First-principles data

- GeSi5C2 (Pmm2), ε_[100] = +2.4%, uniaxial: PBEsol density of states within about 0.2 eV of the Fermi level 0.120 states/eV per atom, energy relative to the unstrained cell 2.235 meV/atom, uniaxial stress, positive in tension 2.683 GPa
- yttrium platinum telluride Y2Pt2Te (P-6m2), keeping the Y2Ni2Te lattice: r2SCAN density of states within about 0.2 eV of the Fermi level 0.443 states/eV per atom, Drude plasma energy (in the basal plane) 1.806 eV, Drude plasma energy (along c) 0.846 eV, resistivity times mean free path, ρλ (mean over directions) 69.70 10⁻¹⁶ Ω m², resistivity times mean free path, ρλ (in the basal plane) 54.26 10⁻¹⁶ Ω m², resistivity times mean free path, ρλ (along c) 161.8 10⁻¹⁶ Ω m²
- CdSiN2 (R-3m), keeping the CdCN2 lattice: r2SCAN+rVV10 density of states within about 0.2 eV of the Fermi level 0.146 states/eV per atom
- HfPd6Cd (P4/mmm), on the lattice of HfPd6In: HSE06 density of states within about 0.2 eV of the Fermi level 0.328 states/eV per atom
- Ca2Tl3Al intermetallic (Cm): LDA density of states within about 0.2 eV of the Fermi level 0.426 states/eV per atom
- mercury tin bismuth antimonide HgSnBiSb (I212121): OFR2 density of states within about 0.2 eV of the Fermi level 0.089 states/eV per atom
- CaLa2SiN (P4/mmm): revTPSS density of states within about 0.2 eV of the Fermi level 0.442 states/eV per atom
- ZrPd2In intermetallic (Fm-3m): HISS density of states within about 0.2 eV of the Fermi level 0.499 states/eV per atom, mean Fermi velocity 5.315 10⁵ m/s
- PtGaF6 (C2/m): r2SCAN (remark: doubtful: the average over energy may be far from the value at the Fermi level itself, and can even change the other way) density of states within about 0.2 eV of the Fermi level 0.683 states/eV per atom
- NbCo5 intermetallic (F-43m), 6 GPa: WC density of states within about 0.2 eV of the Fermi level 1.635 states/eV per atom, spin polarisation near the Fermi level -67.46 %, largest spin moment on one atom 1.580 μB
- MnFe2 (Cmcm), +2.4% biaxial strain in the (100) plane, other dimensions held: LDA density of states within about 0.2 eV of the Fermi level 1.291 states/eV per atom
- VRuAgZn (F-43m): HSEsol density of states within about 0.2 eV of the Fermi level 0.216 states/eV per atom, spin polarisation near the Fermi level -17.98 %, largest spin moment on one atom 1.905 μB
- calcium gallium germanide Ca2GaGe (Amm2): PBEsol density of states within about 0.2 eV of the Fermi level 0.314 states/eV per atom, mean Fermi velocity 4.237 10⁵ m/s, shear modulus (Hill average) 34.91 GPa, Young's modulus (Hill average) 83.81 GPa, Drude plasma energy (mean over directions) 2.520 eV, resistivity times mean free path, ρλ (mean over directions) 37.15 10⁻¹⁶ Ω m²
- BaNiGa2 intermetallic (R-3m), keeping the BaIrGa2 lattice: rev-vdW-DF2 density of states within about 0.2 eV of the Fermi level 0.814 states/eV per atom, mean Fermi velocity 4.067 10⁵ m/s
- HfSnSe2Te2 (C2/m): MS0 density of states within about 0.2 eV of the Fermi level 0.367 states/eV per atom
- Zr2RuIn intermetallic (P4/mmm), 16 GPa: TM density of states within about 0.2 eV of the Fermi level 0.751 states/eV per atom, mean Fermi velocity 2.935 10⁵ m/s
- Hf2InC (R3m): HSE03 density of states within about 0.2 eV of the Fermi level 0.198 states/eV per atom, mean Fermi velocity 7.157 10⁵ m/s
- Au3Cu5 (Cmmm), at 3 GPa: PBEsol density of states within about 0.2 eV of the Fermi level 0.287 states/eV per atom
- Sr2Ni2Si5Ge (Amm2), 2 GPa: HSE06 density of states within about 0.2 eV of the Fermi level 0.248 states/eV per atom
- rock-salt TaC, ε_[111] = +1.5%, uniaxial: LDA density of states within about 0.2 eV of the Fermi level 0.308 states/eV per atom, mean Fermi velocity 9.542 10⁵ m/s, energy relative to the unstrained cell 3.277 meV/atom, uniaxial stress, positive in tension 6.707 GPa
- cesium rubidium gold fluoride CsRbAuF6 (Cm), +1% biaxial strain parallel to (010): PBEsol (remark: doubtful: the average over energy may be far from the value at the Fermi level itself, and can even change the other way) density of states within about 0.2 eV of the Fermi level 0.593 states/eV per atom
- A15 Nb3Si (Pm-3n), ε_[110] = +1%, uniaxial: r2SCAN density of states within about 0.2 eV of the Fermi level 1.291 states/eV per atom, energy relative to the unstrained cell 1.011 meV/atom, uniaxial stress, positive in tension 1.968 GPa
- Ta3W2Ru (P3m1): MS2 density of states within about 0.2 eV of the Fermi level 0.493 states/eV per atom
- TiMoC (P31m): HSE06 density of states within about 0.2 eV of the Fermi level 0.419 states/eV per atom
- lanthanum nickel arsenide LaNi2As2 (I4/mmm): BLYP density of states within about 0.2 eV of the Fermi level 0.525 states/eV per atom
- AuAg2 intermetallic (C2/m), -1.5% biaxial strain parallel to (001): PBEsol density of states within about 0.2 eV of the Fermi level 0.261 states/eV per atom, energy relative to the unstrained cell 3.809 meV/atom, mean in-plane stress, positive in tension -2.684 GPa
- Ta3Cd intermetallic (Cmmm): MS-B86bl density of states within about 0.2 eV of the Fermi level 0.921 states/eV per atom, mean Fermi velocity 3.945 10⁵ m/s
- barium lanthanum selenide BaLa2Se3 (P-3m1): r2SCAN+SOC density of states within about 0.2 eV of the Fermi level 0.453 states/eV per atom
- hexagonal Sb2Te (P-3m1), -1.6% uniaxial strain along [1-100]: r2SCAN+D3(BJ) density of states within about 0.2 eV of the Fermi level 0.075 states/eV per atom, energy relative to the unstrained cell 1.262 meV/atom, uniaxial stress, positive in tension -0.770 GPa
- yttrium hafnium boride YHfB4 (P6/mmm): HSE06 density of states within about 0.2 eV of the Fermi level 0.182 states/eV per atom, shear modulus (Hill average) 220.6 GPa, Young's modulus (Hill average) 491.2 GPa, elastic constant C11 526.9 GPa, elastic constant C12 40.32 GPa, elastic constant C13 86.55 GPa
- TaAuCuZn intermetallic (F-43m): HSE06 density of states within about 0.2 eV of the Fermi level 0.373 states/eV per atom, mean Fermi velocity 5.576 10⁵ m/s, shear modulus (Hill average) 33.36 GPa, Young's modulus (Hill average) 93.93 GPa, elastic constant C11 181.7 GPa, elastic constant C12 163.8 GPa
- HfPdNiGa intermetallic (F-43m): vdW-DF2 density of states within about 0.2 eV of the Fermi level 0.694 states/eV per atom, mean Fermi velocity 4.133 10⁵ m/s